Simulation summary

Crystal  Symmetry  Functional  Remark  Energy of mixing from NiCu2Si and PdCu2Si in the I4/mmm structure [meV/atom]
Cu₈NiPd₃Si₄  Immm  GGA-PBEsol  doubtful: the cell and its end members may not have kept one structure  3.317